At the HSE06 level, the In_Si-B_Si associate in Si (ground-state configuration in each charge state) (remark: the pair may not be bound) shows an algebraically smallest eigenvalue of Pij, the elastic dipole tensor, in the -2 charge state with EF at the valence-band edge (positive if the crystal expands) of -4.2 eV, an intermediate principal value of the elastic dipole tensor (positive = expansive) for charge state -2, Fermi level at the VBM of -4.2 eV and a largest principal value of the elastic dipole tensor in charge state -2 with the Fermi level at the VBM (positive for lattice expansion) of -2.4 eV.
According to HSE06, a Zr_Zn center in ZnO (ground-state configuration in each charge state) (remark: not checked against measurements) has an algebraically smallest eigenvalue of Pij, the elastic dipole tensor, in the +2 charge state with EF at the valence-band edge (positive if the crystal expands) of 7.8 eV, an intermediate principal value of the elastic dipole tensor (positive = expansive) for charge state +2, Fermi level at the VBM of 13.3 eV and a largest principal value of the elastic dipole tensor in charge state +2 with the Fermi level at the VBM (positive for lattice expansion) of 13.3 eV.
At the DD-r2SCAN level, an O_i center in beta-Ga2O3 (ground-state configuration in each charge state) (remark: the supercell may bias an open shell's anisotropy; not checked against measurements) shows an algebraically smallest eigenvalue of Pij, the elastic dipole tensor, in the +1 charge state with EF at the valence-band edge (positive if the crystal expands) of 8.1 eV, an intermediate principal value of the elastic dipole tensor (positive = expansive) for charge state +1, Fermi level at the VBM of 10.9 eV and a largest principal value of the elastic dipole tensor in charge state +1 with the Fermi level at the VBM (positive for lattice expansion) of 15.6 eV.
According to DD-r2SCAN, N on O's site next to a vacancy of O in α-Al2O3 (space group R-3c) (in its lowest form at each charge) (remark: not checked against measurements) has an algebraically smallest eigenvalue of Pij, the elastic dipole tensor, in the +1 charge state with EF at the valence-band edge (positive if the crystal expands) of 0.7 eV, an intermediate principal value of the elastic dipole tensor (positive = expansive) for charge state +1, Fermi level at the VBM of 7.2 eV and a largest principal value of the elastic dipole tensor in charge state +1 with the Fermi level at the VBM (positive for lattice expansion) of 15.8 eV.
At the HSE06 level, a Cl_N center in AlN (ground-state configuration in each charge state) (remark: not checked against measurements) shows an algebraically smallest eigenvalue of Pij, the elastic dipole tensor, in the +1 charge state with EF at the valence-band edge (positive if the crystal expands) of 13.9 eV, an intermediate principal value of the elastic dipole tensor (positive = expansive) for charge state +1, Fermi level at the VBM of 15.9 eV and a largest principal value of the elastic dipole tensor in charge state +1 with the Fermi level at the VBM (positive for lattice expansion) of 24.4 eV.
At the HSE06 level, a C_N center in beta-Si3N4 (ground-state configuration in each charge state) (remark: not checked against measurements) shows an algebraically smallest eigenvalue of Pij, the elastic dipole tensor, in the -1 charge state with EF at the valence-band edge (positive if the crystal expands) of 0.7 eV, an intermediate principal value of the elastic dipole tensor (positive = expansive) for charge state -1, Fermi level at the VBM of 8.5 eV and a largest principal value of the elastic dipole tensor in charge state -1 with the Fermi level at the VBM (positive for lattice expansion) of 8.7 eV.
According to r²SCAN, the H_i-F_O associate in polar orthorhombic HfO2 (space group #29) (ground-state configuration in each charge state) (remark: the pair may not be bound; not checked against measurements) has an algebraically smallest eigenvalue of Pij, the elastic dipole tensor, in the +2 charge state with EF at the valence-band edge (positive if the crystal expands) of -1.5 eV, an intermediate principal value of the elastic dipole tensor (positive = expansive) for charge state +2, Fermi level at the VBM of 5.6 eV and a largest principal value of the elastic dipole tensor in charge state +2 with the Fermi level at the VBM (positive for lattice expansion) of 7.2 eV.
According to RPBE, a Fe_Co center in alpha-Co (remark: this method missed its lab check) has a lowest eigenvalue of the elastic dipole tensor (positive for lattice expansion) of 0.8 eV, an intermediate eigenvalue of the elastic dipole tensor (positive for lattice expansion) of 0.8 eV and a maximum eigenvalue of the elastic dipole tensor Pij (positive = expansive) of 2.4 eV.
According to r²SCAN, the Va_As-N_As associate in GaAs (ground-state configuration in each charge state) has an algebraically smallest eigenvalue of Pij, the elastic dipole tensor, in the +1 charge state with EF at the valence-band edge (positive if the crystal expands) of -24.0 eV, an intermediate principal value of the elastic dipole tensor (positive = expansive) for charge state +1, Fermi level at the VBM of -14.6 eV and a largest principal value of the elastic dipole tensor in charge state +1 with the Fermi level at the VBM (positive for lattice expansion) of -9.3 eV.
At the r²SCAN level, the N_C-F_C associate in 4H-SiC (space group #186) (ground-state configuration in each charge state) (remark: not checked against measurements) shows an algebraically smallest eigenvalue of Pij, the elastic dipole tensor, in the -1 charge state with EF at the valence-band edge (positive if the crystal expands) of -0.5 eV, an intermediate principal value of the elastic dipole tensor (positive = expansive) for charge state -1, Fermi level at the VBM of 4.6 eV and a largest principal value of the elastic dipole tensor in charge state -1 with the Fermi level at the VBM (positive for lattice expansion) of 22.3 eV.
According to r²SCAN, Al on Hf's site next to a vacancy of O in HfZrO4 (space group Pc) (an ordered alloy, in its lowest form at each charge) (remark: not checked against measurements) has an algebraically smallest eigenvalue of Pij, the elastic dipole tensor, in the +1 charge state with EF at the valence-band edge (positive if the crystal expands) of -7.0 eV, an intermediate principal value of the elastic dipole tensor (positive = expansive) for charge state +1, Fermi level at the VBM of 0.0 eV and a largest principal value of the elastic dipole tensor in charge state +1 with the Fermi level at the VBM (positive for lattice expansion) of 6.0 eV.
At the HSE06 level, F on O's site next to a vacancy of O in rutile GeO2 (space group P42/mnm) (in its lowest form at each charge) (remark: not checked against measurements) shows an algebraically smallest eigenvalue of Pij, the elastic dipole tensor, in the +1 charge state with EF at the valence-band edge (positive if the crystal expands) of -5.9 eV, an intermediate principal value of the elastic dipole tensor (positive = expansive) for charge state +1, Fermi level at the VBM of 1.1 eV and a largest principal value of the elastic dipole tensor in charge state +1 with the Fermi level at the VBM (positive for lattice expansion) of 15.5 eV.
According to RPBE, the Va_Ir-Zn_Ir associate in Ir (most stable configuration on the diffusion path) (remark: the same calculation in PBEsol missed its lab check) has a lowest eigenvalue of the elastic dipole tensor (positive for lattice expansion) of -11.5 eV, an intermediate eigenvalue of the elastic dipole tensor (positive for lattice expansion) of -11.3 eV and a maximum eigenvalue of the elastic dipole tensor Pij (positive = expansive) of -9.6 eV.
At the HSE06 level, Au on Ga's site in wurtzite GaN (space group P63mc) (in its lowest form at each charge) (remark: not checked against measurements) shows an algebraically smallest eigenvalue of Pij, the elastic dipole tensor, in the -1 charge state with EF at the valence-band edge (positive if the crystal expands) of 9.0 eV, an intermediate principal value of the elastic dipole tensor (positive = expansive) for charge state -1, Fermi level at the VBM of 11.3 eV and a largest principal value of the elastic dipole tensor in charge state -1 with the Fermi level at the VBM (positive for lattice expansion) of 11.3 eV.
According to r²SCAN, a Cu_i center in bixbyite In2O3 (space group #206) (most stable configuration on the diffusion path) (remark: not checked against measurements) has an algebraically smallest eigenvalue of Pij, the elastic dipole tensor, in the +1 charge state with EF at the valence-band edge (positive if the crystal expands) of 7.6 eV, an intermediate principal value of the elastic dipole tensor (positive = expansive) for charge state +1, Fermi level at the VBM of 14.3 eV and a largest principal value of the elastic dipole tensor in charge state +1 with the Fermi level at the VBM (positive for lattice expansion) of 14.9 eV.
At the r²SCAN level, an O_i center in C54-TiSi2 (most stable configuration on the diffusion path) (remark: a rival form or path lies close; not checked against measurements) shows a lowest eigenvalue of the elastic dipole tensor (positive for lattice expansion) of 1.8 eV, an intermediate eigenvalue of the elastic dipole tensor (positive for lattice expansion) of 8.8 eV and a maximum eigenvalue of the elastic dipole tensor Pij (positive = expansive) of 16.0 eV.